r²SCAN+D3(BJ)-ATM gives ordered SrSe1.5S1.5 in P1 a direction-averaged hole mass mh (harmonic mean) of 0.802 m_e.

DD-r²SCANH predicts that ordered Mg0.5Cd0.5S in I4_1/amd has a computed energy gap of 2.16 eV.